DFT results

Within PBEsol, FeCoPd (Imm2) is found to have a density of states within about 0.2 eV of the Fermi level of 1.091 states/eV per atom, a mean Fermi velocity of 2.514 10⁵ m/s, a spin polarisation near the Fermi level of -74.25 %, a largest spin moment on one atom of 2.751 μB, a Drude plasma energy (mean over directions) of 5.728 eV and a resistivity times mean free path, ρλ (mean over directions) of 8.006 10⁻¹⁶ Ω m².

Zn7Cu3 (C2) was studied in LDA (VWN), where its density of states within about 0.2 eV of the Fermi level equals 0.247 states/eV per atom.

Ti2CS2 (I4/mmm) was studied in LDA, where its density of states within about 0.2 eV of the Fermi level equals 0.316 states/eV per atom.

Within r2SCAN, CuGaO2 (P-6m2) is found to have a density of states within about 0.2 eV of the Fermi level of 0.572 states/eV per atom, a mean Fermi velocity of 2.536 10⁵ m/s and a largest spin moment on one atom of 0.000 μB.

Within BLYP, Pd3Fe (Pm-3m) (on the lattice of Ni3Fe) is found to have a density of states within about 0.2 eV of the Fermi level of 0.917 states/eV per atom, a mean Fermi velocity of 2.972 10⁵ m/s, a spin polarisation near the Fermi level of -53.18 % and a largest spin moment on one atom of 2.978 μB. In the lab, unstrained Pd3Fe (Cu3Au type, Pm-3m) shows an ordered moment of 2.86 μB (for Fe).

WRuO4 (Cmmm) was studied in LDA, where its density of states within about 0.2 eV of the Fermi level equals 0.510 states/eV per atom.

Within PBE, Co2Cu3 (R-3m) is found to have a density of states within about 0.2 eV of the Fermi level of 0.861 states/eV per atom, a spin polarisation near the Fermi level of -60.85 % and a largest spin moment on one atom of 1.664 μB.

Within rVV10, SnWS2Se2 (Cm) is found to have a density of states within about 0.2 eV of the Fermi level of 0.251 states/eV per atom.

Pt4Pd2Si3 (Amm2) was studied in r2SCAN, where its density of states within about 0.2 eV of the Fermi level equals 0.219 states/eV per atom.

Within PBE, L12 Pt3Sn (Pm-3m) (at 5 GPa) is found to have a density of states within about 0.2 eV of the Fermi level of 0.293 states/eV per atom and a mean Fermi velocity of 3.186 10⁵ m/s.

RbCd4As3 (R-3m) (+1% biaxial strain in the (0001) plane) was studied in PBE (remark: doubtful), where its density of states within about 0.2 eV of the Fermi level equals 0.039 states/eV per atom.

Within r²SCAN+rVV10, TaMoTe4 (P-6m2) (under biaxial strain of -2.4% in the (0001) plane) is found to have a density of states within about 0.2 eV of the Fermi level of 0.561 states/eV per atom.